Simulation summary

We ran r2SCAN meta-GGA on a (111) slab of rock-salt TiC (half a plane of Ti termination above C) and found that its surface energy is 4.60 J/m2. As measured, TiC (Fm-3m) has a mean surface energy of 1.19 J/m² (face).
When a (0001) slab of Ba₃Ir(CN)₃ in P6₃/m, no. 176 (Ba3Ir(CN)3 termination above Ba3Ir(CN)3) is calculated with r2SCAN meta-GGA, the surface energy is 0.60 J/m2.
When Pt diffusing interstitially in InP (+1 charge state, unpaired electrons: 1) is calculated with HSE06 hybrid DFT, the energy barrier for migration in three dimensions is 1.02 eV.
When an isolated Ti impurity in type-I clathrate Ba₄Si₂₃ is calculated with r2SCAN meta-GGA (remark: it replaces Si; with a chemical potential of 0.0 eV for the replaced atom), the enthalpy of solution from the pure element is -0.02 eV.
We ran r2SCAN meta-GGA on a (100) slab of ScHfCoIr in F4̄3m, no. 216 (ScHf termination above CoIr) and found that its vacuum work function is 3.75 eV.
When Ba incorporated on the K sublattice (Ba_{K}) in K₂AgAs₃Se₆ in P2₁/c, no. 14 (site 4e at 0.28 0.63 0.61, in the growth that favours it most) is calculated with r2SCAN+rVV10 with HSE06 band edges (remark: further charges may be stable), the defect formation energy of the +1 charge state for EF at the valence band edge is -0.45 eV.
We ran r2SCAN with HSE06 band edges on an interstitial Cu atom (Cuᵢ) in low quartz (SiO₂) and found that its E_ZPL (hole capture, initial charge -1) is 5.81 eV, its E_rel (h⁺ capture at q = -1) is 1.32 eV, its mean energy of the phonons coupled to hole capture by a centre of charge -1 is 71 meV, its Huang–Rhys factor (lower bound) for hole capture in the -1 charge state is 18.6, its classical barrier height Eb for nonradiative h⁺ capture at q = -1 is 3.80 eV and its emission maximum assuming radiative hole capture by a center of charge -1 is 4.48 eV.
We ran r2SCAN+U on a (111̄) slab of Ni₃Mo₂O₈(TeO₃) in C2/m, no. 12 (O termination above O and O) and found that its directionally averaged tensile surface stress is 0.9 N/m.
When the (0001) surface of SrCa8Sb6 in R-3 (ending in 3 Ca over 3 Sb, from the bulk band edges) is calculated with HSE06 hybrid DFT, the conduction band minimum below the vacuum level is 1.58 eV.
We ran r2SCAN meta-GGA on Ga diffusing interstitially in zinc-blende BN in F4̄3m, no. 216 (+1 charge state) and found that its 3D migration energy barrier Em is 5.37 eV.
When a (110) slab of Tb₃Cu₃Sb₄ in I4̄3d, no. 220 (half a plane of TbCu termination above Sb) is calculated with r2SCAN meta-GGA (remark: 4f levels left out), the computed surface bandgap Eg is 0.02 eV.
When diffusion of Hf-site Sc via Hf vacancies in polar orthorhombic HfO₂ (-5 charge state) is calculated with r2SCAN meta-GGA (remark: The guest and the vacancy have formal charges of one sign, so they may repel, and be kept together only by the definition; The r2SCAN search in 96 sites also met a path whose top is at only about 2.2 eV; this method missed its lab check), the activation energy for migration along [0 0 1] is 2.68 eV.
When Sn incorporated on the Sb sublattice (Sn_{Sb}) in K₂AgSb in Cmcm, no. 63 is calculated with r2SCAN+rVV10 with HSE06 band edges, the N_unpaired (q = +1) is 2, the N_unpaired (q = 0) is 1 and the N_unpaired (q = -1) is 0.00.
We ran r2SCAN meta-GGA on the (110) surface of YRu4Sn6 in I-42m (ending in YRu2Sn2 over RuSn) and found that its vacuum work function is 4.11 eV.
When a Ge-vacancy complex (V_{Si}–Ge_{Si}) in Si is calculated with HSE06 hybrid DFT (remark: the host may rearrange around Ge_Si–v_Si(-2); shallow levels aren't counted), the q_min (most negative stable charge) is -2 e.
We ran HSE06 hybrid DFT on a random alloy of Gd0.625Y0.375VO3 in Pnma and found that its computed band-gap energy is 2.37 eV.
We ran HSE06 hybrid DFT on the Ti–Si complex (Ti_{Zr}–Si_{Zr}) in monoclinic ZrO₂ and found that its pair binding energy (Si_{Zr}• + Ti_{Zr}× ⇌ (Si_{Zr}-Ti_{Zr})•, positive if bound) is 0.35 eV, its pair binding energy (Si_{Zr}× + Ti_{Zr}× ⇌ (Si_{Zr}-Ti_{Zr})×, positive if bound) is 0.30 eV and its pair binding energy (Si_{Zr}× + Ti_{Zr}′ ⇌ (Si_{Zr}-Ti_{Zr})′, positive if bound) is 0.38 eV.
We ran HSE06 hybrid DFT on a (100) slab of rock-salt TmN (TmN termination above TmN, from the bulk band edges) (remark: 4f levels left out) and found that its conduction band minimum below the vacuum level is 2.85 eV.
We ran r2SCAN meta-GGA on a (101̄1) slab of C40 WSi₂ (half a plane of Si termination above Si, from the bulk band edges) and found that its conduction band minimum below the vacuum level is 4.17 eV.
We ran r2SCAN meta-GGA on the (100) surface of CaYAu2Ga4 in Amm2 (ending in half a plane of CaAu over Ga) and found that its surface energy is 1.22 J/m2.
We ran r2SCAN meta-GGA on a (111) slab of Mn₅GaSe₈ in F4̄3m, no. 216 (half a plane of Se termination above Ga) and found that its vacuum work function is 5.30 eV.
When a (107) slab of Ni₂Pd₅ in I4/mmm, no. 139 (NiPd₂ termination above Pd) is calculated with r2SCAN meta-GGA, the shift of the outer Pd atoms toward the vacuum, relative to the slab midplane is -0.01 angstrom and the shift of the outer Ni atoms toward the vacuum, relative to the slab midplane is -0.17 angstrom.
When the N–B complex (Nᵢ–B_{Ga}) in GaN is calculated with HSE06 hybrid DFT, the pair binding energy (B_{Ga}• + Nᵢ•• ⇌ (B_{Ga}-Nᵢ)•••, positive if bound) is 1.78 eV, the pair binding energy (B_{Ga}× + Nᵢ•• ⇌ (B_{Ga}-Nᵢ)••, positive if bound) is 1.58 eV, the pair binding energy (B_{Ga}× + Nᵢ• ⇌ (B_{Ga}-Nᵢ)•, positive if bound) is 1.01 eV, the pair binding energy (B_{Ga}× + Nᵢ× ⇌ (B_{Ga}-Nᵢ)×, positive if bound) is 1.53 eV and the pair binding energy (B_{Ga}× + Nᵢ′ ⇌ (B_{Ga}-Nᵢ)′, positive if bound) is 1.64 eV.
When a neutral O vacancy (V_{O}) in Ba₃CoNb₂O₉ in P3̄m1, no. 164 (site 6i at 0.17 0.83 0.68, O-rich) is calculated with r2SCAN+U, the Δμ_tot is 2 Bohr magnetons.